Simulation summary

We ran DFT-r2SCAN on CaIr5Zn7 (Imm2) and found that its C11 is 280 GPa, its C12 is 131 GPa, its C13 is 90.0 GPa, its C22 is 269 GPa, its C23 is 62.7 GPa and its C33 is 252 GPa. We ran r2SCAN+U on trigonal CoBiAgF6 (No. 163) and found that its C11 is 101 GPa, its C12 is 75.4 GPa, its C13 is 37.4 GPa, its C33 is 33.4 GPa, its C44 is 11.4 GPa and its C15 is 2.4 GPa. We ran r2SCAN+rVV10 on C12H40As2Mn3N8S8 (P-1) and found that its C24 is -0.3 GPa, its C25 is -1.2 GPa, its C26 is -0.6 GPa, its C34 is -1.4 GPa, its C35 is -1.3 GPa and its C36 is 2.4 GPa. We ran DFT-r2SCAN on orthorhombic IrRhTi6 (No. 65) and found that its C11 is 245 GPa, its C12 is 104 GPa, its C13 is 108 GPa, its C22 is 262 GPa, its C23 is 122 GPa and its C33 is 249 GPa. We ran DFT-r2SCAN on K2NiF4-type Ca2SiO4 and found that its C11 is 291 GPa, its C12 is 98.2 GPa, its C13 is 114 GPa, its C33 is 318 GPa, its C44 is 111 GPa and its C66 is 154 GPa. We ran r2SCAN+rVV10 on tetragonal Bi2YbCaK2 (No. 115) and found that its C11 is 37.9 GPa, its C12 is 4.5 GPa, its C13 is 13.7 GPa, its C33 is 32.9 GPa, its C44 is 6.7 GPa and its C66 is 14.1 GPa. When triclinic MnAl2(PO4)2(OH)2·8H2O (No. 2) is calculated with r2SCAN+U, the C45 is -0.5 GPa, the C46 is 1.2 GPa and the C56 is 0.6 GPa. We ran DFT-r2SCAN on triclinic Y4Te4O26S4 (No. 2) and found that its C45 is -1.2 GPa, its C46 is -0.2 GPa and its C56 is -0.3 GPa.